Compound & Space group & Case & Functional & Result \\
\hline
AuCoNbY & Amm2 & at 6 GPa & r2SCAN & longest Co–neighbour distance in the first coordination sphere 2.716 Å; relative volume variation -4.622 % \\
Fe3CoNi8 & Pmmm & -1.2% biaxial strain in the (001) plane & PBEsol & longest Co–neighbour distance in the first coordination sphere 2.468 Å; strain along the (001) plane normal 1.376 % \\
CoFe$_{3}$B$_{4}$ & Pm & +1.5% uniaxial strain along [010] & PBE & longest Co–neighbour distance in the first coordination sphere 2.140 Å; mean transverse strain ε$_{trans}$ -0.552 % \\
Cu$_{2}$Co$_{3}$ & C2/m & +1.6% biaxial strain in the (100) plane & PBEsol & longest Co–neighbour distance in the first coordination sphere 2.587 Å; strain along the (100) plane normal -1.972 % \\
CoPt3Cu3 & Imm2 & +2.25% biaxial strain in the (001) plane & PBEsol & longest Co–neighbour distance in the first coordination sphere 2.724 Å; strain along the (001) plane normal -2.287 % \\
Al$_{6}$CoIr$_{5}$ & Cmmm & -1% uniaxial strain along [100] & PBE & longest Co–neighbour distance in the first coordination sphere 2.551 Å; mean transverse strain ε$_{trans}$ 0.278 % \\
NiPd$_{2}$Co$_{2}$Fe$_{5}$ & Amm2 & +2% uniaxial strain along [100] & PBEsol & longest Co–neighbour distance in the first coordination sphere 2.839 Å; mean transverse strain ε$_{trans}$ -0.721 % \\
FeCo3 & Pmm2 & - & PBEsol & longest Co–neighbour distance in the first coordination sphere 2.483 Å \\
Al$_{4}$CuNi$_{2}$Co & Pmmm & -1.5% uniaxial strain along [001] & PBEsol & longest Co–neighbour distance in the first coordination sphere 2.475 Å \\
Ni$_{2}$CoSi$_{6}$ & Immm & -1% biaxial strain in the (001) plane & LDA & longest Co–neighbour distance in the first coordination sphere 2.281 Å; strain along the (001) plane normal 0.768 % \\
Co$_{3}$La$_{2}$ & Cmce & +2.4% uniaxial strain along [001] & PBEsol & longest Co–neighbour distance in the first coordination sphere 2.424 Å; mean transverse strain ε$_{trans}$ -1.036 % \\
Co$_{2}$CaO$_{4}$ & Cmcm & -1.5% biaxial strain in the (001) plane & LDA & longest Co–neighbour distance in the first coordination sphere 2.028 Å; strain along the (001) plane normal 1.417 % \\
NiCoMn$_{2}$ & P2/m & -1.2% biaxial strain in the (001) plane & PBEsol & longest Co–neighbour distance in the first coordination sphere 2.445 Å; strain along the (001) plane normal 0.578 % \\
Al$_{6}$Co$_{2}$RhRu$_{3}$ & Cmmm & +0.8% biaxial strain in the (001) plane & r2SCAN & longest Co–neighbour distance in the first coordination sphere 2.539 Å; strain along the (001) plane normal -0.523 % \\
RuCo6Ni & Pm & -1.5% uniaxial strain along [001] & PBEsol & longest Co–neighbour distance in the first coordination sphere 2.536 Å; mean transverse strain ε$_{trans}$ 0.323 % \\
VCoSi & Pnma & - & PBE & longest Co–neighbour distance in the first coordination sphere 2.280 Å \\
RuIrCo & Imm2 & -1.6% uniaxial strain along [001] & PBE & longest Co–neighbour distance in the first coordination sphere 2.678 Å; mean transverse strain ε$_{trans}$ 0.390 % \\
PdCo & Pmmn & +1.5% biaxial strain in the (010) plane & PBEsol & longest Co–neighbour distance in the first coordination sphere 2.986 Å; strain along the (010) plane normal -2.227 % \\
Fe14CoNi & Cmmm & -1% biaxial strain in the (001) plane & PBEsol & longest Co–neighbour distance in the first coordination sphere 2.409 Å; strain along the (001) plane normal 0.679 % \\
Ni$_{3}$Co$_{2}$Si$_{10}$ & Immm & -3% uniaxial strain along [100] & r2SCAN & longest Co–neighbour distance in the first coordination sphere 2.308 Å; mean transverse strain ε$_{trans}$ 0.941 % \\
NiCoFe$_{3}$ & Fmm2 & -3.6% biaxial strain in the (100) plane & PBEsol & longest Co–neighbour distance in the first coordination sphere 2.431 Å; strain along the (100) plane normal 6.785 % \\
AlCuCo & Imma & at 8 GPa & PBEsol & longest Co–neighbour distance in the first coordination sphere 2.324 Å; relative volume variation -4.293 % \\
WCoP & Pnma & +2.4% biaxial strain in the (001) plane & PBE & longest Co–neighbour distance in the first coordination sphere 2.357 Å; strain along the (001) plane normal -1.833 % \\
AlNiCo & Cm & +1% biaxial strain in the (001) plane & PBE & longest Co–neighbour distance in the first coordination sphere 2.998 Å; strain along the (001) plane normal -0.930 % \\